Calculated properties

| formula | symmetry | method | enthalpy of formation [eV per atom] |
|---|---|---|---|
| tetragonal GdTa$_{4}$C$_{5}$ | I4/m | r2SCAN meta-GGA | -0.56 |
| rhombohedral Pd$_{2}$InTe$_{3}$ | R$\bar{3}$m | r2SCAN meta-GGA | -0.36 |